crystal & space group & case & theory & remark & result \\
\hline
amorphous InZnO_x (In/Zn = 1/5) & - & O atom (neighbours Zn at 1.87 Å (which has 3 O), Zn at 1.93 Å (3 O), Zn at 2.00 Å (4 O); 3.11 Å from the defect) at an O vacancy (charge +1; the missing O was bonded to 4 Zn; nearest metals Zn at 1.9 Å, Zn at 1.9 Å, Zn at 2.0 Å, Zn at 2.1 Å and Zn at 3.5 Å) & DFT-r2SCAN & not checked against measurements; a learned potential made the glass; it may ionize in a larger cell; this form is never the stable one in HSE06 & one-third of the trace of the ¹⁷O hyperfine tensor -58.0 MHz; ¹⁷O HFC tensor principal value of least magnitude -47.7 MHz; oxygen-17 principal hyperfine parameter A of intermediate magnitude -48.0 MHz; oxygen-17 principal hyperfine parameter A of largest magnitude -78.3 MHz \\
MnP-type nickel monosilicide & Pnma & N_i, in the energetically most favorable arrangement on its migration route & RPBE & a rival form or path lies close; not checked against measurements & P_min, lowest principal value of the elastic dipole tensor Pij (P > 0 for expansion) 6.5 eV; intermediate eigenvalue of the elastic dipole tensor (positive for lattice expansion) 8.7 eV; maximum eigenvalue of the elastic dipole tensor Pij (positive = expansive) 13.5 eV \\
am-HfO2 with a surface OH concentration of 6.7 per nm² & - & surface Hf atom (bonded to 6 O, and to Cl of the adsorbate; 3.2 Å below the adsorbate-free surface's top heavy atom) beside intact adsorbed MoOCl4, adsorbate coverage of 0.84 per nm² & HSE06 ΔSCF on r2SCAN+rVV10 geometries & its lab check passed, but had no case like this; one small patch, and a learned potential made the glass; at best metastable, as a reacted form is lower; a bond of the surface opens; less sure for a transition metal in a compound & Hf 4f7/2 chemical shift referenced to the substrate's own Hf 4f7/2 line 0.62 eV \\
a free-standing (010) film of 6 cation layers cut from monoclinic (P21/c) ZrO2 & - & with 1 × (O replaced by NH) on each face per 27 Å² cell & r2SCAN+rVV10 & not checked against measurements & mean d(M–NH) for surface NH bonded to 2 cations 2.08 Å; average Bader charge of surface NH bonded to 2 cations -1.15 e; average bond length of 2-fold coordinated surface O 1.98 Å; average Bader charge of surface O_2c -1.25 e; average bond length of 4-fold coordinated surface O 2.23 Å; average Bader charge of surface O_4c -1.38 e \\
initially unpassivated TiN(100) with fluorine adsorbed to an areal density of 8.4 atoms/nm² & - & removal of one surface atom as TiF(g), 0.71 nm^2 surface supercell & RPBE//r2SCAN+rVV10 & not checked against measurements; an upper bound & minimum removal energy over the sites sampled, any ligands coming from the surface 6.31 eV \\
SiGe (F-43m) with Al replacing 0.926% of the Si atoms (2.2×10²⁰ cm⁻³) & - & neutral dopants arranged periodically in an ordered alloy, fixed undoped r2SCAN cell, without spin-orbit interaction & DFT-r2SCAN & not checked against measurements & distance of the Fermi level below the top of the valence band when as many holes are added to the undoped host's rigid bands 0.137 eV; rigid-band density of states at the Fermi level of the undoped host at the same hole concentration 2.5e+21 per eV per cm³ \\
gas-phase reaction MgClI → MgCl + I & - & - & a collision-limit estimate on ωB97M(2)//PBE0-D3(BJ) & not checked against measurements & log10 of an upper bound on the high-pressure rate constant in s⁻¹ at 200 °C -19.0; log10 of an upper bound on the high-pressure rate constant in s⁻¹ at 300 °C -12.9; log10 of an upper bound on the high-pressure rate constant in s⁻¹ at 400 °C -8.6 \\
amorphous In-Ga oxide (In:Ga = 3:1) & - & Ga atom (bonded to 4 O; 3.77 Å from the defect) at an O vacancy holding one H (charge +1; as H on metal; the missing O was bonded to 2 In and 1 Ga; nearest metals Ga at 1.8 Å, In at 2.6 Å, In at 2.6 Å, Ga at 2.9 Å and In at 3.6 Å) & LAK on r2SCAN geometries & such values missed their lab check; a learned potential made the glass & gallium-71 quadrupolar coupling C_Q 12.0 MHz \\
interstitial F in amorphous Ga-Zn oxide (Ga:Zn = 1:5) & - & at a site where it rests at charge -1 as a fluoride ion, with F bonded to Zn at 1.95 Å, Zn at 2.08 Å, Fermi level at the conduction band minimum, against ½F2 & DFT-r2SCAN & a learned potential made the glass; not checked against measurements; one site in one model & formation energy of the defect in the -1 charge state -3.80 eV \\
the aqueous cleavage of the Si-Cl bond of SiCl2(OH)-Cl by water & - & 3 further explicit waters, in pure water, associative path & r2SCAN-D4/SMD//B3LYP-D4 & this method missed its lab check & Gibbs free energy barrier at 25 °C (largest rise from the reactants or any preceding minimum) 34.9 kJ/mol; log10 of the per-bond transition state theory rate in s⁻¹ at 25 °C in pure H2O 6.7 \\
Al(111)-supported In5 cluster & - & most stable structure located, not reacted with the substrate & RPBE & the same calculation in r2SCAN+rVV10 missed its lab check; a larger cell may hold a lower, longer shape & reaction energy for cluster(N) → cluster(N−1) + isolated adatom, all adsorbed 0.15 eV \\
amorphous In-Ga oxide (In:Ga = 1:1) & - & O atom (bonded to 3 In at 2.04 to 2.18 Å), defect-free, quenched sample 2 & LAK on r2SCAN geometries & such values missed their lab check; a learned potential made the glass; the sign means little, as η is near 1 & ¹⁷O quadrupolar coupling constant C_Q -4.73 MHz \\
ordinary bond between two Ge atoms close to where nitrided GeO2 meets the (001) face of germanium & - & 1.1 Å into the Ge from interface 2, total charge +1, reaction: Ge-H-Ge → Ge-Ge + H on a nearby anion & HISS & one path at one site in one model; the products have a lower arrangement; not checked against measurements & activation energy of the reverse reaction 2.73 eV; energy of reaction (final minus initial state) -0.77 eV \\
a-Si3N4 with 4.3 NH2/nm² and 4.3 NH/nm² & - & reaction N-H* + HfCp(NMe2)3 → N-Hf(C5H5)(NMe2)2* + HNMe2 (HfCp(NMe2)3 = (cyclopentadienyl)tris(dimethylamido)hafnium) at a full inhibitor layer of benzotriazole (bound by benzotriazole + NH2* → C6H4N3* + NH3; 3.4 per nm²), less one molecule per cell,, 1.16 nm² periodic slab, gas held at 10 Pa & transition-state theory on r2SCAN+rVV10 & not checked against measurements; its edge-sharing tetrahedra may be unusually reactive; one patch of a glass that a learned potential made; the slab has a lower form; with estimated vibrations & base-10 logarithm of the per-site net rate in s⁻¹ at 150 °C, assuming no competing reactions -15.9; base-10 logarithm of the per-site net rate in s⁻¹ at 250 °C, assuming no competing reactions -14.1; base-10 logarithm of the per-site net rate in s⁻¹ at 350 °C, assuming no competing reactions -12.8 \\
the gas-phase dissociative ionization e⁻ + GaMe(NH2)2 → Ga(NH2)2⁺ + CH3 + 2 e⁻ & - & - & PBE0-D3(BJ)//ωB97X-D3(BJ) & not checked against measurements & thermodynamic threshold energy at 0 K 9.88 eV \\
5-atom titanium cluster on an unsupported MoS2 monolayer with one out of 16 upper-layer S atoms missing & - & most stable flat-lying geometry & r2SCAN+rVV10 & the flat form isn't level & shortest Ti-Ti bond length in the cluster 2.74 Å; minimum distance to surface S atoms 2.24 Å; net atomic charge summed over the cluster, Bader method 4.32 e; μ_spin(cluster), Hirshfeld 1.8 μ_B; cluster adhesion energy referenced to the unrelaxed gas-phase cluster in its supported shape (positive means bound) 12.36 eV \\
Cl-terminated Si0.5Ge0.5(100)-(2×1) surface with one Cl per dimer atom & - & etch step (*Si)SiCl3 + *Ge-Cl → *Si-*Ge + SiCl4(g) (SiCl4 leaving, with a neighbour's Cl; once the site has reacted with 2 Cl2), 1.22 nm^2 surface supercell & HSE06-D3(BJ)//r2SCAN+rVV10 with a ωB97M-V cluster correction & r2SCAN+rVV10 missed its lab check on barriers; includes the strain of a crowded layer; one random arrangement of the alloy & activation energy 0.62 eV \\
Ir(111)-(2×2) with 0.25 ML of O in fcc sites & - & O atom (bonded to H and O, and to Ir of the surface; donating an H bond to O) of intact adsorbed H2O2, adsorbate coverage of 0.98 per nm² & PBEsol ΔSCF on r2SCAN+rVV10 geometries & not checked against measurements; at best metastable, as a reacted form is lower & ΔEB(O 1s) relative to H2O2(g) (O bound to H and O) after adding Φ of the adsorbate-free surface -2.03 eV \\
zinc sulfide & F-43m & brittle cleavage parallel to the (111) crystallographic plane, cleaved between atomic layers 2.34 Å apart, one surface Zn-terminated and the other S-terminated & DFT-r2SCAN & - & traction at a rigid opening displacement of 1.4 Å 11.9 GPa; traction at a rigid opening displacement of 1.9 Å 7.24 GPa; traction at a rigid opening displacement of 2.6 Å 3.41 GPa; traction at a rigid opening displacement of 3.6 Å 1.18 GPa \\
single gas-phase pair of neutral Rb and Pt atoms & - & Φ = V/VC, with VC the bare-nucleus Coulomb repulsion, lowest electronic state found & scalar-relativistic r2SCAN & not checked against measurements & φ(r = 0.35 Å) 0.0826; φ(r = 0.4 Å) 0.0650; φ(r = 0.45 Å) 0.0515; φ(r = 0.5 Å) 0.0406; φ(r = 0.6 Å) 0.0259; φ(r = 0.7 Å) 0.0175 \\
gaseous CoH2 & - & name: cobalt dihydride & ωB97M-V//ωB97X-D3(BJ) & not checked against measurements & adiabatic ionization energy (AIE) including structural rearrangement of the cation 7.32 eV; vertical EA 1.44 eV; adiabatic electron affinity (AEA) 1.46 eV; vertical detachment energy of the anion 1.45 eV \\
an isolated pair of neutral Sr and Ag atoms & - & lowest electronic state found, classical scattering by the repulsive part of the potential, by centre-of-mass energy & scalar-relativistic PBE0 & not checked against measurements & momentum-transfer cross section at 100 eV 4.82 Å²; momentum-transfer cross section at 300 eV 3.08 Å²; momentum-transfer cross section at 1000 eV 1.77 Å²; momentum-transfer cross section at 3000 eV 0.926 Å² \\
wurtzite AlN co-doped with Be on 2.08% of cation sites and O on 2.08% of anion sites & - & single-domain, fully relaxed Al47BeN47O supercell, one special quasi-random structure & DFT-r2SCAN & not checked against measurements & stiffness coefficient C11 400 GPa; stiffness coefficient C12 135 GPa; stiffness coefficient C13 104 GPa; stiffness coefficient C33 381 GPa; stiffness coefficient C44 122 GPa \\
a-Si4O5N2 & - & one NO molecule, guest in the ring of 7 Si, 2 N and 5 O forming one cell's bottleneck, centered 1.81 Å from the nearest atom of the guest-free glass, with a closest N–O contact of 2.17 Å & r2SCAN on r2SCAN+rVV10 geometries & not checked against measurements; a learned potential made the glass; the search can miss sites where the gas takes an electron or reacts & activation energy of permeability (peak of the lowest-barrier path across the glass, gas-phase reference) 2.34 eV; overall diffusion barrier along the optimal minimum-energy path (MEP) through the glass, referenced to the lowest-energy site 2.38 eV \\